First-principles data

InMn2Rh3 (P4/mmm) (-0.8% uniaxial strain along [001]) was studied in PBEsol, where its lattice constant a equals 3.060 Å, its lattice constant c equals 9.142 Å, its density equals 10.35 g/cm³, its mean distance to the nearest neighbour equals 2.621 Å, its shortest distance from In to its first shell of neighbours equals 2.748 Å and its longest distance from In to its first shell of neighbours equals 3.123 Å.
Within HSE06, MgAg₂SiSSe₃ (Cm) is found to have a lattice constant a of 8.002 Å, a lattice constant b of 8.105 Å, a lattice constant c of 7.202 Å, a density of 4.576 g/cm³, a mean distance to the nearest neighbour of 2.340 Å and a β of the conventional cell of 123.4 °.